First-principles data

Crystal & Space group & Functional & Result \\
\hline
triclinic AgCoF₆ & P1̄, #2 & r2SCAN+U+rVV10 & field gradient Vzz (Ag) -29.8 ×10²¹ V/m²; field gradient's asymmetry (Ag) 0.01; field gradient Vzz (Co) 7.36 ×10²¹ V/m²; field gradient's asymmetry (Co) 0.05; quadrupole coupling size (Co) 74.7 MHz; highest NQR line (Co) 16.0 MHz \\
tetragonal HfTiZnIn & P4mm, #99 & DFT-r2SCAN & field gradient Vzz (In) -12.5 ×10²¹ V/m²; field gradient's asymmetry (In) 0.00; quadrupole coupling size (In) 234 MHz; highest NQR line (In) 39.0 MHz \\